{"formula": "bare monoclinic-phase HfO2 (-111) substrate", "case": "C atom (in C2H6N; bonded to 3 H and N; one of 4 alike) of the adsorbed product of the step Hf(NMe2)3* → Hf(NMe2)2* + NMe2* (earlier: Hf(NMe2)4 dissociates at its bond to NMe2), coverage 0.76 per nm²", "xc": "HSE06 ΔSCF on r²SCAN+rVV10 geometries", "remark": "not checked against measurements; the product may have lower forms", "C 1s CLS referenced to C bonded to 3 H and N in free Hf(NMe2)4, average of 8 like atoms [eV]": -0.77}
{"formula": "(101) face of alpha-cristobalite SiO2 carrying 4.9 hydroxyls per square nanometre as single silanols", "case": "C atom (in a molecule with no bond to the surface; bonded to O and 2 C; one of 2 alike) of intact adsorbed hexafluoroacetylacetone (enol), coverage 0.61 per nm²", "xc": "r²SCAN ΔSCF on r²SCAN+rVV10 geometries", "remark": "not checked against measurements; less sure, as electrons probably drifted into a level that the hole pulls down", "core-level C 1s binding-energy shift (relative to C bonded to O and 2 C in gaseous Hhfac, a mean over 2 such atoms) [eV]": -0.18, "final-state (screening) part of the C 1s shift (relative to C bonded to O and 2 C in gaseous Hhfac, a mean over 2 such atoms) [eV]": -0.84}